Formula; Space group; Method; Minimum over directions of the r2SCAN phonon-limited resistivity ρ at room temperature [μΩ cm]; Phonon-limited mass resistivity at room temperature [μΩ cm g/cm³]
hexagonal CuScSi; P-62m; r²SCAN; 17.70; 142.6